HSE12 gives In3YLa2S6 (C2/m) (+2.25% biaxial (010) strain at constant perpendicular cell length) a theoretical smallest direct gap of 2.573 eV.

SOGGA11 gives MnCrW2 (Fm-3m) a ΔHf of 0.07 eV/atom.

DFT-HSE06 gives Co (Fm-3m) ([001] axis strained by -3%, remaining dimensions unchanged) a total magnetic moment per atom of 1.82 Bohr magnetons per atom. As measured, unstrained Co (close-packed cubic, Fm-3m) has a saturation moment per atom of 1.7 μB.

HSE06+D3 gives Al2Te2ClBr (Cm) a mean atomic volume of 34.0 Å³/atom.

mBEEF predicts that In5GaAs3Sb3 (Pmm2) (+0.75% biaxial strain in the (100) plane) (remark: doubtful) has an extinction coefficient at 589 nm of 1.380.

EAM (force field) gives Mo5Ni (Cmmm) a lowest zone-center optical phonon frequency (negative if imaginary) of 148.7 cm^-1.

DFT-PBEsol gives Au3Ca4Sb (I4/mmm) a C33 of 86.99 GPa, a C44 of 29.39 GPa, a VRH Poisson's ratio of 0.284, a longitudinal wave velocity of the polycrystalline aggregate of 3.470 km/s, an isotropic aggregate VS of 1.907 km/s and an elastic-constant Debye temperature TD of 219.6 K.

DFT-r2SCAN predicts that antiperovskite SnY3C has a DOS near EF (about ±0.2 eV) of 0.431 states/eV per atom.

PET-OMat-S (machine-learned potential) gives GaRu2Mn (R-3m) (+1.5% biaxial (10-10) strain at constant perpendicular cell length) an E_strained − E_unstrained of 9.028 meV atom⁻¹ and a half-trace of the in-plane stress tensor (compression negative) of 6.941 GPa.

r2SCAN-L predicts that ZrTa2Si2 (P4/mbm) has a DOS near EF (about ±0.2 eV) of 0.231 states/eV per atom.

PBEsol+D3(BJ)+SOC predicts that WGe2 (I4/mmm) (+1.2% (110) biaxial strain) has a DOS near EF (about ±0.2 eV) of 0.307 states/eV per atom and an average electron speed at the Fermi level of 4.422 10⁵ m/s.

v2-sregTM predicts that Ga6Zn6Fe (C2/m) has a DOS near EF (about ±0.4 eV) of 0.396 states/eV per atom, a spin polarization ratio near the Fermi energy of -17.70 % and a maximum spin magnetic moment on a single atom of 1.414 Bohr magnetons.